{"compound": "Cu on an Al site at the Al-terminated θ-CuAl2(001)/Ta-terminated WC-type TaN(0001) coincidence interface", "system": "preferred site, one antisite defect in every 1.08 nm², 3:15 surface cells coincident, 15° twist, TaN lattice strained by 0.1% and -3.7%", "method": "DFT (r2SCAN)", "remark": "an idealized interface, with no sites tried inside the TaN", "d_min(Cu-Cu) from the antisite atom [angstrom]": 2.46, "distance from the Cu antisite atom to the nearest Al atom [angstrom]": 2.49, "Bader charge on the Cu antisite atom [e]": -0.59, "Voronoi volume at the Cu antisite site [Å³]": 14.5}